{"formula": "K2TlCu2Cl6", "sg": "P-1", "xc": "r²SCAN+rVV10", "magnetic polarization J [T]": 0.039, "spin polarization at the Fermi level [%]": -100}
{"formula": "Ba4Al3Sn", "sg": "Pmm2", "xc": "r2SCAN meta-GGA", "magnetic polarization J [T]": 0.068, "spin polarization at the Fermi level [%]": 2}
{"formula": "Tl3U3VSe8", "sg": "R-3m, #166", "xc": "r²SCAN+rVV10", "magnetic polarization J [T]": 0.26, "spin polarization at the Fermi level [%]": 100}
{"formula": "RbNpV2O8", "sg": "C2/m", "xc": "r²SCAN+U", "magnetic polarization J [T]": 0.10}
{"formula": "Co19Si8B4", "sg": "C2", "xc": "r2SCAN meta-GGA", "magnetic polarization J [T]": 0.61, "spin polarization at the Fermi level [%]": -5}
{"formula": "MnTiTe4", "sg": "P2/m", "xc": "r²SCAN+rVV10", "magnetic polarization J [T]": 0.24, "spin polarization at the Fermi level [%]": 59}
{"formula": "BiPtCr2O8", "sg": "Cmmm, #65", "xc": "r²SCAN+U", "magnetic polarization J [T]": 0.44, "spin polarization at the Fermi level [%]": 100}
{"formula": "RbRe2O2F9", "sg": "P2/c, #13", "xc": "r²SCAN+rVV10", "magnetic polarization J [T]": 0.058}